DFT results

formula & symmetry & system & method & remark & result & experiment \\
\hline
InGaS2 (indium gallium sulfide) & R3m & 2D form, 1-layer-thick film & PBE+D3(BJ) & - & cleaving energy 0.30 J/m^2 & - \\
SnSi3C4 (11-20) & P3m1 & 8.0 Å thick film & LDA & doubtful: it includes the strain energy of another functional's geometry & surface energy γ 2.46 J/m^2 & - \\
InGa3Te2SeS & Cm & - & r²SCAN+D4 & - & harmonic average of the effective mass of holes over crystal directions 0.366 m₀ & - \\
Sc5InN6 (scandium indium nitride) & C2/m & - & LDA & doubtful: it includes the strain energy of another functional's geometry & ΔH_f -1.97 eV per atom & - \\
TiS & P-6m2 & (11-20) surface, 8.1 Å film & PBE & - & theoretical E_gap 0.00 eV & - \\
Sr4PtAu3As4 (strontium platinum gold arsenide) & P6_3/mmc & neutral interstitial O (O_{i}), 24-atom simulation cell, with respect to the elemental phases & PBE & - & formation enthalpy -2.26 eV & - \\
alpha-elemental bismuth (10-11) & - & 11.3 Å thick film & LDA & doubtful & E_vac − E_F 4.57 eV & Bi (R-3m): work function = 4.17 eV (mean of literature values, contact potential) \\
Ge3Si7 & Cm & Sb substitutional on Ge (Sb_{Ge}) (site 1 of 3), 1 of 9 replaced & PBEsol & - & substitutional energy 0.95 eV & - \\
antifluorite dirhodium phosphide & - & - & PBE & - & DOS near E_F (about ±0.4 eV) 0.355 states/eV per atom & - \\
LiAgTa2Te6 & C2/m & neutral Te vacancy (next to 2 Li, 3 Ta and 7 Te), 30-atom cell & r2SCAN & - & DOS near E_F (about ±0.4 eV) 0.269 states/eV per atom & - \\
Ta2VC3 (tantalum vanadium carbide) & I4/mmm & (110) facet, 6.5 Å thick film & PBE & - & E_vac − E_F 3.60 eV & - \\
Sc2AlGaO6 & R3 & - & PBE & - & effective mass of electrons 0.61 m₀ & - \\
AuReO4 (gold rhenium oxide) & I4_1/a & - & MACE-MPA-0 (machine-learned potential) & - & ΔH_f -1.15 eV per atom & - \\
SrCdSbF & P4/nmm & - & PET-MAD-S 1.6 (machine-learned potential) & - & C44 25.41 GPa & - \\
rutile (titanium(IV) oxide) & - & N substitutional on O (N_{O}), 1 of 16 replaced & PBEsol & - & a 4.602 angstrom; lattice parameter c 2.950 angstrom; mean dopant–neighbour distance over the 3 closest atoms 1.989 angstrom; atomic volume change ΔΩ/Ω_0 0.684 % & - \\
PdSeS (100) & P2_12_12_1 & 8.4 Å thick film & HSE06 & doubtful: the step to a band edge, which was taken from another method's bands, may not hold here & theoretical E_gap 0.17 eV & bulk PdSeS (PdS2 type): band gap = 0.65 eV \\